Simulation summary

CoNiAl (space group I41md) / optB88-vdW / N(E) within ~0.4 eV of EF 1.139 states/eV per atom / near-EF spin polarization -40.18 % / maximum local spin moment 0.977 Bohr magnetons
CZSiS (space group No. 31), Sc replacing Zn, 1/4 substitution / DFT-LDA (remark: doubtful: the moment doesn't fit the electron count, so bands are partly filled on this k-mesh) / net spin magnetisation per cell 0.870 Bohr magnetons / maximum local spin moment 0.412 Bohr magnetons
Hf3Sn2S2Se8 (space group No. 164), neutral S vacancy, 45 atoms/cell / r²SCAN+D3(BJ) / average outward movement of the atoms coordinating the defect site 0.089 Å / greatest distance moved by any host atom 0.594 Å
BaAuSbTe3 (space group No. 11) / HSE06 hybrid DFT / theoretical E_gap 0.70 eV
CrCoAl5 (space group P4/mmm), neutral Cr vacancy, 28-atom cell / r2SCAN meta-GGA / average outward movement of the atoms coordinating the defect site -0.005 Å / greatest distance moved by any host atom 0.051 Å
UReB4 (space group No. 65), Hf replacing U, 1/4 substitution / TASK / N(E) within ~0.4 eV of EF 0.505 states/eV per atom
cadmium(II) telluride (space group No. 59), In replacing Cd (site 2 of 2), 1/12 substitution / HSE06 hybrid DFT / theoretical width of the largest electronic gap close to EF 1.157 eV / theoretical electronic gap between occupied and empty levels 0.000 eV; vs lab value: undoped CdTe (F-43m): band gap = 1.45 eV (298 K)
orthorhombic CsMnO4 (space group Pnma), Fe substituting for Mn, 1 in 4 / vdW-DF2 / net spin magnetisation per cell 1 Bohr magnetons / maximum local spin moment 0.581 Bohr magnetons